Computed values

InRhNbLi (space group F-43m, No. 216) by PET-MAD-S 1.6+D3(BJ) (machine-learned potential) (remark: without LO-TO splitting) -> highest optical phonon frequency at Γ 379 cm^-1